Calculated properties

| Compound | Symmetry | System | Method | Result |
|---|---|---|---|---|
| Fe14CoNi | No. 139 | under biaxial strain of +1% in the (001) plane | MACE-MPA-0 (machine-learned potential) | volume 11.9 Å³/atom |
| Fe6BSi2 | No. 189 | under biaxial strain of +3% in the (0001) plane | MS-PBEl | net moment 1.43 μB/atom |
| Pb3Hg2S4Se | No. 119 | - | HSE06 | calculated band gap 1.30 eV |
| V5Ru | No. 123 | - | BEEF-vdW | density of states within about 0.2 eV of the Fermi level 0.946 states/eV per atom |